Computed values

Cl diffusion along the coincidence interface of Rh(111) with O-terminated α-quartz SiO2(0001), matched at 13:4 surface cells, rotated by 13.9°, SiO2 strained by -1.5% and -1.5% by r²SCAN (remark: this method missed its lab check; an idealized interface; may depend on the cell's width; metastable, as the host can rebuild around the defect) -> E_segr vs the solute in its ground-state site in bulk Rh (<0 = bound) -3.31 eV